DFT results

La₄Ti₄SiGeO₁₈ (Cm, monoclinic); PBEsol (remark: doubtful: the cell and its end members may not have kept one structure); mixing energy relative to La₂Ti₂SiO₉ and La₂Ti₂GeO₉ in the C2/m structure -0.749 meV/atom